Calculated properties

bare Co(0001), surface Co atom (bonded to 9 Co, and to C of the adsorbate; 0.1 Å above the adsorbate-free surface's top heavy atom) beside reacted MgCp2 (split into C5H5Mg (on Co) and C5H5 (on Co)), coverage 1.19 per nm² / PBEsol ΔSCF on r2SCAN+rVV10 geometries (remark: its lab check passed, but had no case like this; its calibration, in a metal, may not carry over; other products may be lower; about the mean of a spin-split line) / Co 2p3/2 core-level binding energy (CLBE, Fermi-level reference, aligned to one measured peak) 778.22 eV